Simulation summary

- Si(111):H with one H per top Si, etch step (*Si)SiHF2 + HF(g) → *SiH + SiHF3(g) (HF breaking the last Si-Si back bond), 1.15 nm² cell: HSE06-D3(BJ)//r2SCAN+rVV10 (remark: r2SCAN+rVV10 missed its lab check on barriers) E_a from the adsorbed state 1.55 eV, transition-state energy relative to the separated reactants 1.30 eV, reverse activation barrier relative to the adsorbed products 2.66 eV
- hydroxylated (0001) surface of α-quartz SiO2 with 9.7 geminal silanol groups nm⁻², etch step (*O)2SiF2 + HF(g) + H2O(g) → (*O)SiF3 + *OH + H2O(g) (HF breaking the Si-O back bond, with H2O as the proton's relay), 1.44 nm² cell: r2SCAN+rVV10 (remark: this method missed its lab check on barriers; a higher saddle may lie on the way; a lower path may exist; the saddle covers only a later part of the step) E_a from the adsorbed state 1.13 eV, transition-state energy relative to the separated reactants -0.23 eV
- hydroxylated (-111) surface of monoclinic HfO2, bearing 2.3 terminal and 2.3 bridging OH groups per square nanometre, reaction O-H* + Sn(NMe2)4 → O-Sn(NMe2)3* + HNMe2 (first ligand exchange), 1.31 nm² cell: r2SCAN+rVV10 (remark: this method missed its lab check on barriers) E_a from the adsorbed state 0.06 eV, transition-state energy relative to the separated reactants -2.33 eV, E_a,rev (from adsorbed products) 0.84 eV, overall kinetic barrier for reaction and desorption (largest cumulative climb between any state and a later one) 0.65 eV
- bare copper(111), reaction C4H10O3P* → C4H10O2P* + O* at a full inhibitor layer of butylphosphonic acid (bound by BuPO3H2 → PC4H10O3* + ½ H2; 5.4 per nm²), 1.48 nm² cell: rev-vdW-DF2//r2SCAN+rVV10 (remark: r2SCAN+rVV10 missed its lab check on layers' densities and losses; other bonds change too) activation energy barrier 2.26 eV
- OH-terminated amorphous TiO2 (4.1 OH nm⁻²), reaction O-H* + RuCp2 → O-Ru(C5H5)* + CpH (RuCp2 = bis(cyclopentadienyl)ruthenium), 1.46 nm² cell: HSE06-D3(BJ)//r2SCAN+rVV10 (remark: r2SCAN+rVV10 missed its lab check on barriers; one patch of a glass that a learned potential made) activation barrier relative to the adsorbed state 1.78 eV, transition-state energy relative to the separated reactants 0.55 eV
- dimerized (100) face of Si0.5Ge0.5 (2×1 reconstruction, every dimer atom singly H-terminated), reaction Si2H6 → SiH2(SiH3)* + H* (opening one of the surface's Si-Ge bonds), 1.22 nm² cell: r2SCAN+rVV10 (remark: this method missed its lab check on barriers; one random arrangement of the alloy) activation barrier relative to the adsorbed state 2.04 eV, transition-state energy relative to the separated reactants 1.69 eV
- amorphous InGaZnO4 with a surface OH concentration of 6.9 per nm², reaction O-H* + Si2Cl6 → O-Si(SiCl3)Cl2* + HCl (first ligand exchange; SiCl3 = trichlorosilyl), 1.16 nm² cell: rev-vdW-DF2//r2SCAN+rVV10 (remark: r2SCAN+rVV10 missed its lab check on barriers; a barrierless path may exist; a more strongly bound state lies off this path; one patch of a glass that a learned potential made) E_a from the adsorbed state 0.27 eV, overall kinetic barrier for reaction and desorption (largest cumulative climb between any state and a later one) 0.38 eV
- amorphous Si3N4 surface with 4.3 NH2 nm⁻² and 4.3 NH nm⁻², reaction N-H* + AlH3(NMe3) → N-AlH2(NMe3)* + H2 (AlH3(NMe3) = trihydrido(trimethylamine)aluminium), 1.16 nm² cell: rev-vdW-DF2//r2SCAN+rVV10 (remark: r2SCAN+rVV10 missed its lab check on barriers; its edge-sharing tetrahedra may be unusually reactive; one patch of a glass that a learned potential made; the slab has a lower form) activation barrier relative to the adsorbed state 1.29 eV, transition-state energy relative to the separated reactants 0.29 eV
- otherwise H-covered 4H-SiC(0001) with bilayer steps, reaction SiH3* + H* → SiH2* + H2(g) (elimination from an adsorbed fragment; the group's H leaves with the other site's H, and its Si atom bonds to that site) at two neighbouring atoms of a step's edge (C-SiH3 and C-H), 2.62 nm² cell: ωB97M-V//r2SCAN+rVV10 (remark: not checked against measurements) E_a (relative to the path's starting point) 3.61 eV, E_a,rev (from adsorbed products) 1.10 eV
- OH-terminated amorphous Ta2O5 (4.7 OH nm⁻²), reaction O-H* + Ru(PhEt)(Et-chd) → O-Ru(Et-chd)(PhEt·H)* (Ru(PhEt)(Et-chd) = (1-ethyl-1,4-cyclohexadiene)(ethylbenzene)ruthenium), 1.27 nm² cell: optB88-vdW//r2SCAN+rVV10 (remark: r2SCAN+rVV10 missed its lab check on barriers; a lower path may exist; one patch of a glass that a learned potential made; the slab has a lower form) activation barrier relative to the adsorbed state 1.05 eV, transition-state energy relative to the separated reactants -0.61 eV
- bare InAs(110) surface, etch step HBr(g) → Br (on 1 In) + H (on 1 As) (HBr splitting its H-Br bond, starting over In and As), 1.57 nm² cell: rev-vdW-DF2//r2SCAN+rVV10 (remark: not checked against measurements) E_a from the adsorbed state 0.21 eV, transition-state energy relative to the separated reactants -0.10 eV, reverse activation energy 1.14 eV, maximum energy climb along the reaction path, from any state to a later one 0.21 eV
- fluorinated β-Ga2O3(010), with 2.9 terminal F and 8.7 bridging F per nm², etch step *GaF3 + HF(g) → *GaF3-F + H (on 1 O) (HF splitting its H-F bond), 1.37 nm² cell: RPBE//r2SCAN+rVV10 (remark: not checked against measurements; the surface is metastable, as it has a lower form) E_a (from the adsorbed state) 1.10 eV, transition-state energy relative to the separated reactants 0.39 eV, reverse activation energy 0.72 eV